{"formula": "BaGa₂Si₂", "sg": "Cmcm, no. 63", "xc": "LDA", "near-Fermi-level density of states (DOS, window half-width ≈ 0.2 eV) [states/eV per atom]": 0.176}
{"formula": "Hf3Zr3FeSe2", "sg": "P31m", "xc": "r2SCAN+rVV10", "formation enthalpy [eV atom⁻¹]": -0.66}
{"formula": "In5Ga2N7", "sg": "I-4m2", "xc": "GFN1-xTB (tight binding)", "elastic tensor component C44 [GPa]": 41.26, "Poisson's ratio from the Hill-averaged bulk and shear moduli": 0.317, "empirically estimated Vickers hardness [GPa]": 5.212}
{"formula": "WZ AlAs", "measured": "AlAs (F-43m): formation enthalpy -27.8 kcal/mol (298 K)", "xc": "PBEsol", "formation enthalpy [eV atom⁻¹]": -0.43}
{"formula": "Ag₅Al₇", "sg": "Pm, no. 6", "case": "neutral v_{Ag} (site 2 of 5), 24-atom cell", "xc": "PBEsol", "near-Fermi-level density of states (DOS, window half-width ≈ 0.4 eV) [states/eV per atom]": 0.330}
{"formula": "HfZr2S3Se3", "sg": "R3", "xc": "r2SCAN+D3(BJ)", "formation enthalpy [eV atom⁻¹]": -1.73}
{"formula": "SrLa5In6", "sg": "Immm", "case": "(001) surface, 8.3 Å film", "xc": "BLYP", "remark": "doubtful: it includes the strain energy of another functional's geometry", "surface energy [J/m²]": 0.57}
{"formula": "Cu2BiSbS2F4", "sg": "Amm2", "xc": "HSE06", "average distance from Sb to its 8 nearest neighbors [angstrom]": 2.511}
{"formula": "Au₃Ag", "sg": "I4/mmm, no. 139", "xc": "r2SCAN", "lattice parameter a [angstrom]": 4.111, "unit-cell parameter c [angstrom]": 8.265, "theoretical density [g/cc]": 16.62, "average nearest-neighbour interatomic distance [angstrom]": 2.907, "minimum nearest-neighbour distance [angstrom]": 2.907}
{"formula": "In2GaPAs2", "sg": "P3m1", "case": "Pb substituting for In (site 3 of 4), 1 in 12", "xc": "HSE06", "calculated electronic gap between occupied and empty levels [eV]": 0.000}
{"formula": "Mg₃HfAu₄", "sg": "P4/mmm, no. 123", "xc": "mBEEF", "near-Fermi-level density of states (DOS, window half-width ≈ 0.4 eV) [states/eV per atom]": 0.436}
{"formula": "Ni₆In₂BiSb", "sg": "P-6m2, no. 187", "case": "neutral v_{Ni} (next to 2 In, 6 Ni and 3 Sb), 30-atom cell", "xc": "r2SCAN", "average outward movement of the atoms coordinating the defect site [angstrom]": -0.066, "largest host-atom relaxation distance [angstrom]": 0.179}